With HSEsol, we obtain for Sc<sub>3</sub>In<sub>2</sub>N<sub>5</sub> (Immm, no. 71) a calculated band-gap energy of 2.2 eV.
With GGA-PBEsol, we obtain for a (10-10)-oriented film of aluminium arsenide (thickness ≈ 14 Å, Sb substituted for the outermost As) an IP of 4.5 eV.
With GGA-PBEsol, we obtain for Pb substituting for Mg (PbMg) (next to 12 Mg) in LiMg<sub>2</sub> (P-3m1, no. 164) (on 1 of 16 sublattice sites) a unit cell dimension a of 3.160 Å, a c lattice constant of 15.14 Å, an average distance from the dopant site to its 12 nearest neighbors of 3.175 Å and a relative variation of the volume per atom of 0.674 %.
With GGA-PBE, we obtain for the (001) surface of SrCrO4 (P21/c) (6.9 Å film) (remark: doubtful) an E<sub>vac</sub> − E<sub>CBM</sub> of 4.9 eV.
Calculations on a neutral O vacancy (VO) (site 2 of 2) in silicon(IV) oxide (P6<sub>3</sub>22, no. 182) (36-site supercell, μ_O at the O-rich limit) with MACE-MPA-0 (machine-learned potential) yield a defect formation energy of 5.9 eV.
With PET-OMat-S (machine-learned potential), we obtain for TaNbN<sub>2</sub> (P-6m2, no. 187) a C<sub>44</sub> of 183.8 GPa.
Calculations on CdMgAl2Ga2O8 (Imm2) with r2SCAN+D3(BJ) (remark: doubtful: it includes the strain energy of another functional's geometry) yield an E<sub>mix</sub> (ref. CdMgGa<sub>4</sub>O<sub>8</sub> and CdMgAl<sub>4</sub>O<sub>8</sub>, both F-43m) of 5.117 meV/atom.
With GFN1-xTB (tight binding), we obtain for Sb substituting for S (next to 3 Nb) in NbWS4 (P-6m2) (6.25% Sb) a density of electronic states g(E) within roughly 0.4 eV on either side of the Fermi level of 0.586 states/eV per atom.
With LDA, we obtain for the (11-20) face of CoCu (P-6m2, no. 187) (film thickness 4.9 Å) a calculated band-gap energy of 0.0 eV.
With r2SCAN+rVV10, we obtain for the (100) face of CoNiSi<sub>4</sub> (C2/m, no. 12) (film thickness 6.2 Å) a WF of 5.2 eV.
With GGA-PBEsol, we obtain for the (010) surface of HfTaNbC3 (Imm2) (4.5 Å film) a density of electronic states g(E) within roughly 0.2 eV on either side of the Fermi level of 0.391 states/eV per atom.
With GGA-PBEsol, we obtain for the (11-20) face of MgZn<sub>4</sub>SSe<sub>4</sub> (R3m, no. 160) (film thickness 6.0 Å) an E<sub>vac</sub> − E<sub>CBM</sub> of 3.6 eV.
With HSE06@PBE, we obtain for Mg<sub>2</sub>Zn<sub>3</sub>S<sub>5</sub> (Cm, no. 8) a calculated largest eigenvalue gap in the neighborhood of the Fermi level of 3.569 eV and a calculated energy gap between occupied and unoccupied states of 3.569 eV.
Calculations on the (11-20) surface of LaYO3 (P3m1) (7.6 Å film) with LDA yield an E<sub>vac</sub> − E<sub>CBM</sub> of 1.6 eV.
Calculations on a (010) film of TiAl2 (about 12 Å thick, with Ir for the outermost Al) with LDA yield a WF of 4.4 eV.
With MACE-MPA-0 (machine-learned potential), we obtain for Y<sub>2</sub>ScInN<sub>4</sub> (Cm, no. 8) a mean atomic volume of 14 Å3/atom.
With r²SCAN, we obtain for the (001) face of beta-ruthenium tetraphosphide (film thickness 11.6 Å) a γ<sub>surf</sub> of 1.5 J/m2.
Calculations on a sheet of In4Se2TeS with HSE (remark: doubtful) yield an E<sub>vac</sub> − E<sub>CBM</sub> of 4.1 eV.
With r²SCAN, we obtain for a neutral Sb vacancy (VSb) (site 1 of 2) in AgAlSb<sub>4</sub>O<sub>12</sub> (P2/m, no. 10) (36 atoms per supercell, pure elements as reference) (remark: doubtful: it includes the strain energy of another functional's geometry) a defect formation energy of 9.6 eV.
Calculations on a neutral Zr vacancy (VZr) in hafnium zirconate (P-4m2, no. 115) (24-atom supercell) with PBE0@PBE yield a calculated largest eigenvalue gap in the neighborhood of the Fermi level of 3.217 eV, a calculated energy gap between occupied and unoccupied states of 2.220 eV, a net μ<sub>spin</sub> per cell of 4 Bohr magnetons and a largest on-site spin moment of 0.407 Bohr magnetons.
With MACE-MPA-0 (machine-learned potential), we obtain for a neutral In antisite on the Sb site (InSb) (site 3 of 4) in Al<sub>2</sub>InGa<sub>3</sub>Sb<sub>6</sub> (Cm, no. 8) (36 atoms per supercell, pure elements as reference) a defect formation energy of 1.1 eV.
Calculations on a neutral Ir vacancy in half-Heusler IrMnSb (F-43m) (24-atom cell) with RPBE yield a density of electronic states g(E) within roughly 0.4 eV on either side of the Fermi level of 0.472 states/eV per atom, a DOS spin polarization near E<sub>F</sub> of 28.61 %, a net μ<sub>spin</sub> per cell of 25.99 Bohr magnetons and a largest on-site spin moment of 3.592 Bohr magnetons.
Calculations on the (110) face of chalcopyrite zinc germanium diphosphide (film thickness 7.8 Å) with PBE+D3 yield an E<sub>vac</sub> − E<sub>CBM</sub> of 4.6 eV. Experiment gives ZnGeP2 (I-42d) an electron affinity of 3.58 eV.
Calculations on a (001)-oriented film of strontium monotelluride (~13 Å thick) with LAK yield a calculated lowest direct bandgap of 2.379 eV.
Calculations on SnSi<sub>7</sub>Ge<sub>3</sub>C<sub>5</sub> (Cm, no. 8) with RPBE yield a density of electronic states g(E) within roughly 0.4 eV on either side of the Fermi level of 0.137 states/eV per atom.
Calculations on cubic CsPbCl3 (Pm-3m) with rSCAN yield an electron effective mass of 0.28 m_e.
With r2SCAN+rVV10, we obtain for the (001) face of rock salt silver monochloride (film thickness 16.3 Å) (remark: doubtful: it includes the strain energy of another functional's geometry) a γ<sub>surf</sub> of 0.4 J/m2.
With r²SCAN, we obtain for the (10-11) face of hexagonal lanthanum(III) oxide (P-3m1, no. 164) (film thickness 11.8 Å) an E<sub>vac</sub> − E<sub>CBM</sub> of 0.8 eV. Experiment gives La2O3 (P-3m1) an electron affinity of 1.9 eV.
Calculations on the (101) face of Cu<sub>2</sub>Al<sub>3</sub> (I4/mmm, no. 139) (film thickness 10.9 Å) with LDA (remark: doubtful: it includes the strain energy of another functional's geometry) yield a γ<sub>surf</sub> of 1.4 J/m2.
Calculations on the (100) face of TaNb (Cmmm, no. 65) (film thickness 9.8 Å) with MACE-MPA-0 (machine-learned potential) yield a γ<sub>surf</sub> of 2.4 J/m2.
With r²SCAN, we obtain for Au substituting for Al (AuAl) in delafossite copper(I) aluminate (R-3m, no. 166) (on 1 of 7 sublattice sites) a unit cell dimension a of 2.913 Å, a c lattice constant of 17.03 Å, an average distance from the dopant site to its 6 nearest neighbors of 2.173 Å and a relative variation of the volume per atom of 5.371 %.
With HSE06@PBE, we obtain for niobia (Cm, no. 8) a calculated band-gap energy of 4.5 eV. Measurements on Nb2O5 (U3O8 type) find a band gap of 3.3 eV.